First-principles data

PBE+U gives Hg2MnF4 (Pbam) a largest spin moment on one atom of 4.660 μB.

WC predicts that a two-dimensional crystal of Bi2MnTe4 (+1.5% in-plane biaxial strain) has a largest spin moment on one atom of 4.298 μB.

PBE+U predicts that AgMn3Li3O6 (P1) has a largest spin moment on one atom of 4.540 μB.

DFT-r2SCAN gives V4LuLi3O12 (P1) a largest spin moment on one atom of 0.930 μB.

HSEsol gives Na2LiFeF6 (P-3m1) a largest spin moment on one atom of 4.322 μB.

DFT-r2SCAN gives Sr3MnSnO6 (R-3c) a largest spin moment on one atom of 4.510 μB.

DFT-r2SCAN gives NiPbBO4 (Ccc2) a largest spin moment on one atom of 1.820 μB.

DFT-PBEsol predicts that CrLiPBr (P3m1) (under biaxial strain of +3% in the (0001) plane) has a largest spin moment on one atom of 2.967 μB, an energy relative to the unstrained cell of 11.55 meV/atom and a mean in-plane stress, positive in tension of 3.494 GPa.